DFT results

r²SCAN gives AuRe on SiO₂ (remark: a learned potential made the glass) an effective work function of 4.46 eV, a work function of the parted electrode of 4.72 eV and a unrelaxed work of separation of 0.139 J/m². r²SCAN gives IrSi on Al₂O₃ (remark: a learned potential made the glass; this method failed a lab check: effective work function on HfO₂) an effective work function of 4.39 eV.